DFT results

orthorhombic Sc6Ni5Pt (Cmmm) | DFT (r2SCAN) | N(E_F) including spin-orbit coupling 0.64 per eV per atom | cohesive energy including spin-orbit coupling 4.94 eV/atom
triclinic C30H22N6 (P-1) | r2SCAN+rVV10 | electron density-of-states effective mass 13 mₑ | effective density of states for electrons at T = 300 K 1.1e+21 cm^-3 | energy separation between the two lowest conduction bands 0.06 eV | effective mass of holes 24 mₑ | density of states effective mass of holes 13 mₑ | valence band effective density of states N_v at 300 K 1.2e+21 cm^-3
Mg2Ga9Sn (P4/mmm) | DFT (r2SCAN) | interband contribution to ε_2 at 3 eV 6.3 | interband contribution to ε_2 at 5 eV 1.5
triclinic Na6MnF12 (P-1) | r2SCAN+U | number of 3d electrons per manganese atom in filled states 4.6 | band center ε_3d − E_VBM of occupied Mn states -4.40 eV | number of 2p electrons per fluorine atom in filled states 5.6 | band center ε_2p − E_VBM of occupied F states -2.26 eV
tetragonal Ca2Ir4SnGe3 (P-4m2) | DFT (r2SCAN) | average Bader charge of Ca 1.46 e | average Bader charge of Ir -1.13 e | average Bader charge of Sn 0.73 e | average Bader charge of Ge 0.30 e
La3NiGe2 (Pnma) | DFT (r2SCAN) | number of 5d electrons per lanthanum atom in filled states 2.1 | barycentre of the filled part of the La 5d band referenced to the Fermi energy -1.92 eV | number of 4f electrons per lanthanum atom in filled states 0.2 | barycentre of the filled part of the La 4f band referenced to the Fermi energy -1.34 eV | number of 3d electrons per nickel atom in filled states 8.8 | barycentre of the filled part of the Ni 3d band referenced to the Fermi energy -1.85 eV
SrLaPt2Ga2 (P-3m1) | DFT (r2SCAN) | lightness in the CIE L*a*b* color space 76 | color coordinate a* 0.00 | CIELAB b* 14 | C*_ab 14
C19H12ClF3O3 (P-1) | r2SCAN+rVV10 | nearest-neighbour bond length d(H–O) 1.02 angstrom | nearest-neighbour bond length d(C–H) 1.07 angstrom | d_NN(C–C) 1.20 angstrom | nearest-neighbour bond length d(C–O) 1.26 angstrom | nearest-neighbour bond length d(C–F) 1.34 angstrom | nearest-neighbour bond length d(C–Cl) 1.74 angstrom
Rb2CeCu3Te5 (C2/m) | r2SCAN+rVV10 | barycentre of the filled part of the Cu 3d band referenced to the Fermi energy -2.55 eV | number of 5s electrons per tellurium atom in filled states 1.8 | barycentre of the filled part of the Te 5s band referenced to the Fermi energy -11.15 eV | number of 5p electrons per tellurium atom in filled states 4.6 | barycentre of the filled part of the Te 5p band referenced to the Fermi energy -2.66 eV
PdV2S5 (C2/m) | DFT (r2SCAN) | average Bader charge of Pd 0.34 e | average Bader charge of V 1.52 e | average Bader charge of S -0.68 e
orthorhombic Nb2VIr (Ama2) | DFT (r2SCAN) | elastic stiffness constant C11 447 GPa | elastic stiffness constant C12 130 GPa | elastic stiffness constant C13 133 GPa | elastic stiffness constant C22 377 GPa | elastic stiffness constant C23 202 GPa | elastic stiffness constant C33 379 GPa
tetragonal TbAu2Si2 (I4/mmm) | DFT (r2SCAN) | interband contribution to ε_2 at 3 eV 18 | interband contribution to ε_2 at 5 eV 7.1